r2SCAN-D4//ωB97X-D3(BJ) gives the gas-phase abstraction Rh(EtCp)(CO)2 + CH3 → Rh(cyclo[C(CHCH3)CHCHCHCH])(CO)2 + CH4 (remark: the same calculation in ωB97M-V missed its lab check on transition metals' reaction enthalpies) a reaction enthalpy at 298 K of -78.2 kJ/mol. ωB97M-V//ωB97X-D3(BJ) predicts that the vapor-phase conversion of CuI and SiCl4 into CuCl and SiCl3I by exchange of ligands (remark: not checked against measurements) has a reaction enthalpy at 298 K of 63.0 kJ/mol, a Gibbs energy of reaction at 100 °C and 1 bar of 58.3 kJ/mol, a Gibbs energy of reaction at 200 °C and 1 bar of 57.2 kJ/mol, a Gibbs energy of reaction at 300 °C and 1 bar of 56.1 kJ/mol and a Gibbs energy of reaction at 400 °C and 1 bar of 55.1 kJ/mol. ωB97M-V//ωB97X-D3(BJ) gives the protonolysis reaction Pt(CH3)2(CO)2(g) + HBr(g) → Pt(CH3)Br(CO)2(g) + CH4(g) (remark: this method missed its lab check on transition metals' reaction enthalpies) a reaction enthalpy at 298 K of -119.8 kJ/mol, a Gibbs energy of reaction at 100 °C and 1 bar of -116.0 kJ/mol, a Gibbs energy of reaction at 200 °C and 1 bar of -114.7 kJ/mol, a Gibbs energy of reaction at 300 °C and 1 bar of -113.3 kJ/mol and a Gibbs energy of reaction at 400 °C and 1 bar of -111.7 kJ/mol. ωB97M-V//ωB97X-D3(BJ) gives the gas-phase abstraction Cu(N,N'-diisopropylacetamidinate) + O → Cu(CH3CH(CH2)NC(CH3)NCH(CH3)CH3) + OH (iPr-amd: N,N'-diisopropylacetamidinate) (remark: this method missed its lab check on transition metals' reaction enthalpies) a reaction enthalpy at 298 K of -31.9 kJ/mol, a Gibbs energy of reaction at 100 °C and 1 bar of -38.7 kJ/mol, a Gibbs energy of reaction at 200 °C and 1 bar of -40.8 kJ/mol, a Gibbs energy of reaction at 300 °C and 1 bar of -43.0 kJ/mol and a Gibbs energy of reaction at 400 °C and 1 bar of -45.3 kJ/mol. PBE0-D3(BJ)//ωB97X-D3(BJ) gives the gas-phase protolysis Co(acac)2 + (CH3)3CNH2 → Co((CH3)3CNH)(acac) + Hacac (Hacac: acetylacetone (enol), acac: acetylacetonate) (remark: the same calculation in ωB97M-V missed its lab check on transition metals' reaction enthalpies) a reaction enthalpy at 298 K of 141.6 kJ/mol. ωB97M-V//ωB97X-D3(BJ) predicts that the gas-phase reaction Ti(N(CH3)2)4 + Si(NH2)4 → Ti(N(CH3)2)3(NH2) + Si(NH2)3(N(CH3)2) (second reactant: a molecular model of an amino group; surface modeled: silicon nitride) (remark: not checked against measurements) has a reaction enthalpy at 298 K of 12.3 kJ/mol, a Gibbs energy of reaction at 100 °C and 1 bar of 1.4 kJ/mol, a Gibbs energy of reaction at 200 °C and 1 bar of -1.8 kJ/mol, a Gibbs energy of reaction at 300 °C and 1 bar of -5.0 kJ/mol and a Gibbs energy of reaction at 400 °C and 1 bar of -8.3 kJ/mol. r2SCAN-D4//ωB97X-D3(BJ) predicts that the vapor-phase conversion of RuCl4 and AlI3 into RuCl3I and AlClI2 by exchange of ligands (remark: not checked against measurements; a ground state's spin is unsure) has a reaction enthalpy at 298 K of -49.6 kJ/mol. PW6B95-D3(BJ)//ωB97X-D3(BJ) predicts that the gas-phase ligand exchange MoHCp(CO)3 + SiH3N(CH3)2 → Mo(N(CH3)2)Cp(CO)3 + SiH4 (remark: not checked against measurements) has a reaction enthalpy at 298 K of 115.6 kJ/mol. PBE0-D3(BJ)//ωB97X-D3(BJ) gives the gas-phase abstraction B(CH3)3 + CF3 → B(CH2)(CH3)2 + CHF3 a reaction enthalpy at 298 K of -35.5 kJ/mol. r2SCAN-D4//ωB97X-D3(BJ) predicts that the gas-phase ligand exchange TiCpCl3 + Zn(C2H5)2 → Ti(C2H5)CpCl2 + Zn(C2H5)Cl (remark: not checked against measurements) has a reaction enthalpy at 298 K of -3.9 kJ/mol. PBE0-D3(BJ)//ωB97X-D3(BJ) gives the insertion reaction B(CH3)3 + SiHCl → CH3B(CH3)SiHClCH3 in the gas phase a reaction enthalpy at 298 K of -184.5 kJ/mol. PW6B95-D3(BJ)//ωB97X-D3(BJ) predicts that the protolysis of Al(N(CH3)2)3 by HBr in the gas phase, giving Al(N(CH3)2)2Br and HN(CH3)2 has a reaction enthalpy at 298 K of -81.6 kJ/mol. PBE0-D3(BJ)//ωB97X-D3(BJ) gives the gas-phase oxidative addition Pt(CH3)2(CO) + HBr → PtH(CH3)2Br(CO) (remark: the same calculation in ωB97M-V missed its lab check on transition metals' reaction enthalpies; a species has a lower, rearranged form) a reaction enthalpy at 298 K of -64.7 kJ/mol. CCSD(T)//ωB97X-D3(BJ) predicts that gas-phase abstraction from MoCl4 by SiCl3 to form MoCl3 and SiCl4 (remark: the same calculation in ωB97M-V missed its lab check on transition metals' reaction enthalpies) has a reaction enthalpy at 298 K of -134.4 kJ/mol. PBE0-D3(BJ)//ωB97X-D3(BJ) gives the gas-phase abstraction MoO2(acac)2 + CH3 → MoO2(CH3C(O)CHC(CH2)O)(acac) + CH4 (acac: acetylacetonate) (remark: the same calculation in ωB97M-V missed its lab check on transition metals' reaction enthalpies) a reaction enthalpy at 298 K of -52.7 kJ/mol. ωB97M-V//ωB97X-D3(BJ) predicts that the gas-phase protolysis of the Ta–Cp bond in TaCp(CO)4 by HCl, giving TaCl(CO)4 + CpH (remark: this method missed its lab check on transition metals' reaction enthalpies) has a reaction enthalpy at 298 K of 95.2 kJ/mol, a Gibbs energy of reaction at 100 °C and 1 bar of 85.3 kJ/mol, a Gibbs energy of reaction at 200 °C and 1 bar of 82.5 kJ/mol, a Gibbs energy of reaction at 300 °C and 1 bar of 79.8 kJ/mol and a Gibbs energy of reaction at 400 °C and 1 bar of 77.2 kJ/mol. PBE0-D3(BJ)//ωB97X-D3(BJ) predicts that the insertion reaction ZrCl4 + SiHCl → Zr(SiHCl2)Cl3 in the gas phase (remark: the same calculation in ωB97M-V missed its lab check on transition metals' reaction enthalpies; the bond is only partly broken in the product) has a reaction enthalpy at 298 K of -108.0 kJ/mol. CCSD(T)//ωB97X-D3(BJ) gives the gas-phase silylation YCl3 + Si2Cl6 → Y(SiCl3)Cl2 + SiCl4 (remark: not checked against measurements; a species has a lower isomer; an atom bridges the metal and another atom in the product) a reaction enthalpy at 298 K of 57.3 kJ/mol. PW6B95-D3(BJ)//ωB97X-D3(BJ) (ωB97X-V for some structures) predicts that the gas-phase ligand exchange Ni(CH2CHCH2)2 + SiH3N(CH3)2 → Ni(CH2CHCH2)(N(CH3)2) + SiH3CH2CHCH2 (remark: not checked against measurements) has a reaction enthalpy at 298 K of 113.8 kJ/mol. PW6B95-D3(BJ)//ωB97X-D3(BJ) gives the gas-phase Rh(hfac)(CO)2 + CH4 oxidative addition yielding RhH(hfac)(CH3)(CO)2 (hfac: hexafluoroacetylacetonate) (remark: the same calculation in ωB97M-V missed its lab check on transition metals' reaction enthalpies) a reaction enthalpy at 298 K of 114.4 kJ/mol. PBE0-D3(BJ)//ωB97X-D3(BJ) predicts that the gas-phase ligand exchange GaH(C2H5)2 + AlH3 → GaH2(C2H5) + AlH2(C2H5) (remark: not checked against measurements) has a reaction enthalpy at 298 K of -9.5 kJ/mol. ωB97M-V//ωB97X-D3(BJ) predicts that the vapor-phase conversion of BH(CH3)2 and AlH3 into BH2CH3 and AlH2(CH3) by exchange of ligands (remark: not checked against measurements) has a reaction enthalpy at 298 K of 11.1 kJ/mol, a Gibbs energy of reaction at 100 °C and 1 bar of 3.1 kJ/mol, a Gibbs energy of reaction at 200 °C and 1 bar of 1.0 kJ/mol, a Gibbs energy of reaction at 300 °C and 1 bar of -1.1 kJ/mol and a Gibbs energy of reaction at 400 °C and 1 bar of -3.3 kJ/mol. ωB97M-V//ωB97X-D3(BJ) predicts that the gas-phase insertion Ru(CH3)Cp(CO)2 + SiCl2 → Ru(SiCl2CH3)Cp(CO)2 (remark: this method missed its lab check on transition metals' reaction enthalpies) has a reaction enthalpy at 298 K of -303.4 kJ/mol, a Gibbs energy of reaction at 100 °C and 1 bar of -232.3 kJ/mol, a Gibbs energy of reaction at 200 °C and 1 bar of -212.6 kJ/mol, a Gibbs energy of reaction at 300 °C and 1 bar of -192.9 kJ/mol and a Gibbs energy of reaction at 400 °C and 1 bar of -173.4 kJ/mol. ωB97M-V//ωB97X-D3(BJ) predicts that the protonolysis reaction HfCl3I(g) + HI(g) → HfCl2I2(g) + HCl(g) (remark: this method missed its lab check on transition metals' reaction enthalpies) has a reaction enthalpy at 298 K of 18.7 kJ/mol, a Gibbs energy of reaction at 100 °C and 1 bar of 19.6 kJ/mol, a Gibbs energy of reaction at 200 °C and 1 bar of 20.2 kJ/mol, a Gibbs energy of reaction at 300 °C and 1 bar of 20.7 kJ/mol and a Gibbs energy of reaction at 400 °C and 1 bar of 21.3 kJ/mol.